Computed values

The (11-20) surface of Ta3C2 in R-3m (10.9 Å film) was studied in GGA-PBEsol, where its work function Φ equals 3.77 eV.